First-principles data

Formula  System  Method  Remark  Binding energy of occupied level 1 (counted from the highest, with levels of like energy grouped) [eV]  Binding energy of occupied level 2 (counted from the highest, with levels of like energy grouped) [eV]  Binding energy of occupied level 3 (counted from the highest, with levels of like energy grouped) [eV]  Binding energy of occupied level 4 (counted from the highest, with levels of like energy grouped) [eV]  Binding energy of occupied level 5 (counted from the highest, with levels of like energy grouped) [eV]  Binding energy of occupied level 6 (counted from the highest, with levels of like energy grouped) [eV]
gaseous YCl2(OtBu)  name: (tert-butoxo)dichloroyttrium  G0W0@ωB97X-D3(BJ)//ωB97X-D3(BJ)  not checked against measurements  10.6  11.3  11.5  11.9  12.2  12.8